Compound & Case & Functional & Remark & Interface spacing between TaN and the top Ru [angstrom] & d$_{min}$(N-Ru) between the TaN and the top Ru [angstrom] & d$_{min}$(Ta-Ru) between the TaN and the top Ru [angstrom] \\
\hline
hcp Ru(0001) / 3 atomic planes of Ta-terminated WC-type TaN(0001) / hcp Ru(0001) junction & listed from the bottom up, matched at 16:13:16 surface cells, strained by up to 1.4%, each crystal's close-packed rows turned from the last one's by 14° then 14° & r²SCAN & an idealized interface; a layer is distorted or partly rebuilt; a lower structure may exist & 2.27 & 3.65 & 2.47 \\